Simulation summary

crystal	symmetry	functional	remark	formation energy [eV atom⁻¹]
YCd2SbO6	R3	r2SCAN+D3(BJ)	-	-2.13
In<sub>4</sub>PAs<sub>2</sub>Sb	No. 121	DFT (LDA)	doubtful: it includes the strain energy of another functional's geometry	-0.17
WTi2C3	Amm2	PET-OMat-S (machine-learned potential)	-	-0.17
Sc<sub>2</sub>InYN<sub>4</sub>	No. 12	DFT-PBEsol	-	-1.43
In<sub>4</sub>GaP<sub>3</sub>As<sub>2</sub>	No. 160	DFT-PBEsol	-	-0.20
Mg6LaHf	P4/mmm	PET-OMat-S (machine-learned potential)	-	0.05
Cu<sub>6</sub>InSn	No. 187	DFT (LDA)	-	-0.01
Mg<sub>4</sub>CuTl	No. 97	r2SCAN+rVV10	-	0.03
PNO<sub>2</sub>F<sub>6</sub>	No. 65	SevenNet-0+D3(BJ) (machine-learned potential)	-	-1.82
SrNbO<sub>2</sub>	No. 166	vdW-DF-C09	-	-2.35
LuCuS2	P-421m	DFT (r2SCAN)	-	-1.55
AgHg<sub>2</sub>InS<sub>4</sub>	No. 8	DFT (r2SCAN)	-	-0.39
Sb<sub>3</sub>Al<sub>2</sub>P<sub>3</sub>As<sub>2</sub>	No. 44	DFT (LDA)	-	0.05
Pb<sub>4</sub>SnS<sub>3</sub>Se<sub>2</sub>	No. 107	LAK	doubtful: it includes the strain energy of another functional's geometry	-0.64
RbAgBr<sub>2</sub>	No. 166	DFT-PBEsol	-	-1.07
Y<sub>2</sub>ScInN<sub>4</sub>	No. 47	PET-MAD-S 1.6 (machine-learned potential)	-	-1.50
RuCu<sub>3</sub>Al<sub>4</sub>	No. 123	optB86b-vdW	-	-0.34
HfTi<sub>2</sub>Cr	No. 71	LAK	doubtful: it includes the strain energy of another functional's geometry	0.21
CdGePAs	No. 160	DFT-PBEsol	-	0.01
CaSnTe<sub>2</sub>	No. 123	MS-PBEl	-	-0.99
MnSi2	I4/mcm	PET-OMat-S (machine-learned potential)	-	-0.22
MgPtPdSn	Pmmm	DFT (r2SCAN)	-	-0.65
BaMgSnSe<sub>4</sub>	No. 125	DFT-PBEsol	-	-1.13
MgYPd4	F-43m	DFT (LDA)	-	-0.72
Tl<sub>3</sub>TaSe<sub>4</sub>	No. 217	SOGGA11	-	-0.64
Mg<sub>2</sub>Zn<sub>3</sub>S<sub>5</sub>	No. 160	DFT (LDA)	doubtful: it includes the strain energy of another functional's geometry	-1.08
TaRhPt<sub>2</sub>	No. 123	RPA@r2SCAN	-	-0.71
Sn<sub>4</sub>PbGeSi<sub>2</sub>	No. 82	r2SCAN+SOC	-	0.14
Pb<sub>2</sub>Zn<sub>2</sub>Se<sub>3</sub>Te	No. 8	DFT (LDA)	doubtful: it includes the strain energy of another functional's geometry	-0.41
NbTaS<sub>3</sub>Se	No. 156	r2SCAN+rVV10	-	-1.18
Ag<sub>2</sub>CuGeTe<sub>4</sub>	No. 121	DFT-PBEsol	-	-0.02
Heusler YAg<sub>2</sub>In	-	SevenNet-l3i5 (machine-learned potential)	-	-0.39